According to RPBE//r2SCAN+rVV10, the reaction 1/2 H2(g) → H(surface) on Si(111) bearing one H per top Si atom, following adsorption of 3.5 H per nm² (1.15 nm² cell) (remark: r2SCAN+rVV10 missed its lab check on metals; a rebuilt layer, which a real surface needn't reach) has a mean reaction energy (from zero up to this coverage) of 0.34 eV and a mean reaction energy (from 1.7 per nm² up to this coverage) of 0.35 eV. At the RPBE//r2SCAN+rVV10 level, the reaction 1/2 Cl2(g) → Cl(surface) on initially clean AlN(10-10) after adsorption of 4.3 Cl atoms per nm² (0.93 nm² cell) (remark: not checked against measurements; a rebuilt layer, which a real surface needn't reach) shows a mean reaction energy (from zero up to this coverage) of -1.62 eV and a mean reaction energy (from 2.2 per nm² up to this coverage) of -1.84 eV. According to r2SCAN+rVV10, the reaction OH(surface) + HCl(g) → Cl(surface) + H2O(g) on a-HfO2 (initially 6.7 OH/nm²) with 5.0 OH/nm² replaced by Cl (1.20 nm² cell) (remark: not checked against measurements; a rebuilt layer, which a real surface needn't reach; one patch of a glass that a learned potential made) has a mean reaction energy (from zero up to this coverage) of -0.25 eV and a mean reaction energy (from 3.3 per nm² up to this coverage) of 0.07 eV. At the RPBE//r2SCAN+rVV10 level, the reaction O(surface) + F2(g) → 2 F(surface) + 1/2 O2(g) on rearranged model of F-containing a-SiO2 with O replaced at an areal density of 2.1 nm⁻² by 2 F per O (1.45 nm² cell) (remark: not checked against measurements; one patch of a glass that a learned potential made) shows a mean reaction energy (from zero up to this coverage) of -4.05 eV. According to r2SCAN+rVV10, the reaction 1/2 Cl2(g) → Cl(surface) on initially bare Al(100), after adsorbing 3.1 Cl per nm² (1.27 nm² cell) (remark: this method missed its lab check; a rebuilt layer, which a real surface needn't reach) has a mean reaction energy (from zero up to this coverage) of -2.36 eV and a mean reaction energy (from 0.8 per nm² up to this coverage) of -2.41 eV. At the rev-vdW-DF2//r2SCAN+rVV10 level, the reaction 1/2 H2(g) → H(surface) on initially clean Mo(110) after adsorption of 14.3 H atoms per nm² (0.84 nm² cell) (remark: r2SCAN+rVV10 missed its lab check) shows a mean reaction energy (from zero up to this coverage) of -0.70 eV and a mean reaction energy (from 10.7 per nm² up to this coverage) of -0.67 eV. At the r2SCAN+rVV10 level, the reaction O(surface) + 1/2 S2(g) → S(surface) + 1/2 O2(g) on initially bare anatase TiO2(101), after replacing 3.4 O per nm² by S (1.16 nm² cell) (remark: not checked against measurements) shows a mean reaction energy (from zero up to this coverage) of 1.88 eV. At the r2SCAN+rVV10 level, the reaction HF(g) → HF(surface, split or whole) on fluorinated (0001)-oriented α-phase Al2O3 with 15.3 bridging F nm⁻², loaded with 1.5 HF nm⁻² (1.37 nm² cell) (remark: not checked against measurements; a rebuilt layer, which a real surface needn't reach) shows a mean reaction energy (from zero up to this coverage) of -0.56 eV and a mean reaction energy (from 0.7 per nm² up to this coverage) of -0.95 eV. At the r2SCAN+rVV10 level, the reaction Br(g) → Br(surface) on initially bare Pt(111), after adsorbing 3.7 Br per nm² (0.80 nm² cell) (remark: this method missed its lab check; r2SCAN+rVV10's magnetism here may be an artefact) shows a mean reaction energy (from zero up to this coverage) of -2.85 eV. At the RPBE//r2SCAN+rVV10 level, the reaction N(g) → N(surface) on initially clean Cu(110) after adsorption of 1.4 N atoms per nm² (0.72 nm² cell) (remark: r2SCAN+rVV10 missed its lab check) shows a mean reaction energy (from zero up to this coverage) of -3.75 eV. According to r2SCAN+rVV10, the reaction 2 N(surface) + 3 H2O(g) → 3 O(surface) + 2 NH3(g) on rearranged form of bare β-Si3N4(0001), after replacing 2 N by 3 O at 0.7 places per nm² (1.50 nm² cell) (remark: not checked against measurements; its edge-sharing tetrahedra may be unusually reactive) has a mean reaction energy (from zero up to this coverage) of -4.78 eV. According to rev-vdW-DF2//r2SCAN+rVV10, the reaction OH(surface) + HCl(g) → Cl(surface) + H2O(g) on hydroxylated m-ZrO2(-111) [4.5 bridging OH nm⁻², 4.5 OH nm⁻² → Cl] (1.33 nm² cell) (remark: not checked against measurements) has a mean reaction energy (from zero up to this coverage) of -0.32 eV and a mean reaction energy (from 3.0 per nm² up to this coverage) of -0.08 eV.